SG4 run on RbUO₃Cl in P2₁/m, +1% axial strain in the [100] direction finished: mean electronic relative permittivity = 3.523, long-wavelength refractive index (mean over directions) = 1.877
hybrid DFT (HSE06) run on vanadium oxide VO₂ in Cmcm finished: largest spin moment on one atom = 1.826 μB
PBEsol+DMFT run on NbNi₂ intermetallic in Fd-3m finished: largest lasting moment of a d shell in the paramagnet = 0.300 μB, largest instantaneous moment of a d shell = 1.782 μB, mass enhancement of the quasiparticles = 1.358
GFN1-xTB (tight binding) run on ordered W₀.₂₅Mo₀.₇₅S₁.₅Se₀.₅ in Imm2, [001]–[100] shear strain: +3.6% (remark: doubtful: it relaxed to a cell whose proportions differ from the given one's by over 8%) finished: hole mass (harmonic mean over directions) = 1.231 m_e, energy relative to the unstrained cell = 4.396 meV/atom, shear stress = 2.169 GPa